[PBE+D3] InSe, atomically thin sheet: ionization energy = 6.00 eV
[PBE+D3(BJ)] SnS₂, atomically thin sheet, 2L, θ = 180°, S aligned over a deeper S atom: ionization energy = 6.72 eV
[PBE+D3(BJ)] InGaS2, sheet, two layers, turned 180°, S over S (remark: doubtful): ionization energy = 5.89 eV
[PBE+D3(BJ)] WSSe, sheet, two layers, parallel, Se over a hollow (remark: doubtful): ionization energy = 5.63 eV
[HSE06@PBE] GaS, atomically thin sheet, bilayer, one layer rotated by 180°, S at the hollow site: ionization energy = 6.45 eV
[HSE] CdF2, sheet, two layers, parallel, F over F: ionization energy = 10.37 eV
[r2SCAN+rVV10] MoTe2, sheet, two layers, parallel, Te over Te: ionization energy = 5.07 eV
[HSE06@PBE] GeSe, atomically thin sheet, 2L, parallel, top-layer Ge over bottom-layer Se (remark: doubtful): ionization energy = 6.27 eV
[PBE+D3] Sb2SSeTe, sheet, two layers, parallel, Te over Se (remark: doubtful): ionization energy = 5.85 eV
[PBE+D3(BJ)] InGaSe₂, atomically thin sheet, two monolayers stacked with a 180° twist, selenium above selenium (remark: doubtful): ionization energy = 5.84 eV
[PW91] Al₂SeS, atomically thin sheet, 2L, parallel, top-layer Se over bottom-layer S (remark: doubtful): ionization energy = 5.98 eV
[r2SCAN+rVV10+SOC] WS2, sheet, two layers, parallel, S over S: ionization energy = 5.68 eV
[r2SCAN+D3(BJ)] CuI, sheet, two layers, parallel, I over Cu: ionization energy = 4.94 eV
[HSE06@PBE] BeSiCS, atomically thin sheet (remark: doubtful): ionization energy = 5.38 eV
[r²SCAN] HfSTe, sheet, two layers, parallel, S over a hollow: ionization energy = 5.45 eV
[HSE06@PBE] Sb₂SeTe₂, atomically thin sheet, bilayer, parallel stacking, Te over Te (remark: doubtful): ionization energy = 5.33 eV
[LDA] CdInAlS₄, atomically thin sheet, two monolayers stacked with a 180° twist, sulfur above sulfur (remark: doubtful): ionization energy = 5.00 eV
[LDA] WSe2, sheet: ionization energy = 5.36 eV
[r2SCAN+D3(BJ)] MgI₂, atomically thin sheet, 2L, parallel, top-layer I over bottom-layer Mg: ionization energy = 6.66 eV
[HSE03] SbNbC₂, atomically thin sheet (remark: doubtful): ionization energy = 6.14 eV
[LDA] ZrSSe, atomically thin sheet, 2L, parallel, top-layer S over bottom-layer Se (remark: doubtful): ionization energy = 6.00 eV
[LDA] Bi2Te3, sheet, two layers, turned 180°, Te over Bi (remark: doubtful): ionization energy = 5.24 eV
[rVV10] PbSe, atomically thin sheet, two monolayers stacked with a 180° twist, lead above lead (remark: doubtful): ionization energy = 6.10 eV
[LDA] GaSe, atomically thin sheet, bilayer, parallel stacking, Se over Se: ionization energy = 5.80 eV
[r²SCAN] Ga₂SeS, atomically thin sheet, 2L, parallel, top-layer Se over bottom-layer Ga (remark: doubtful): ionization energy = 6.18 eV
[rev-vdW-DF2] WSeTe, atomically thin sheet, 2L, parallel, top-layer Se over bottom-layer Te (remark: doubtful): ionization energy = 4.25 eV
[PBE0@PBE] Bi₂Se₂Te, atomically thin sheet: ionization energy = 6.56 eV
[HSE] CdCl₂, atomically thin sheet, two monolayers stacked with a 180° twist, chlorine above chlorine: ionization energy = 8.89 eV
[HSE06@PBE] InGaSeTe, atomically thin sheet (remark: doubtful): ionization energy = 5.78 eV
[HSE03] SnSiCS, atomically thin sheet, bilayer, parallel stacking, Sn over Sn (remark: doubtful): ionization energy = 3.60 eV
[rev-vdW-DF2] WTe₂, atomically thin sheet: ionization energy = 4.91 eV
[HSE03] BiSbSeTe₂, atomically thin sheet, bilayer, one layer rotated by 180°, Te directly above Sb (remark: doubtful): ionization energy = 5.17 eV